Task: estimate the HSE06 on r2SCAN geometries result for a Ga atom (bonded to 4 O at 1.84 to 1.87 Å) in amorphous phase of InGaZnO4 (3 K/ps quench) (melt-quench model no. 2, without defects) (remark: such values missed their lab check; a learned potential made the glass).
Answer: C_Q(⁷¹Ga) 10.6 MHz

Task: estimate the RPBE result for the Σ11 [1-10](113) symmetrical tilt grain boundary in fcc rhodium (remark: the same calculation in r2SCAN missed its lab check).
Answer: GBE (grain boundary energy) 0.465 J/m2

Q: What does optB88-vdW//rev-vdW-DF2 give for SiBrCl3(ads) → SiBrCl2(ads) + Cl(ads) on Si-terminated C54-phase TiSi2(111) (remark: not checked against measurements)?
A: The reaction energy relative to isolated adsorbed species, without coadsorbate interactions is -0.70 eV.

Task: estimate the PBEsol ΔSCF on r2SCAN geometries result for a N monovacancy complexed with an O-for-N substitution (V_N–O_N) in β-silicon nitride (charge 0, on the N site with 3 Si at 1.73 Å and the N site with 3 Si at 1.73 to 1.74 Å, atom: Si with 2 N at 1.83 Å and 2 Si at 2.32 to 2.49 Å, 1.1 Å from the defect) (remark: such values missed their lab check; the frozen core may make Si's shifts 10 to 20% too large).
Answer: Si 2p core-level binding energy shift from the defect-free crystal -0.87 eV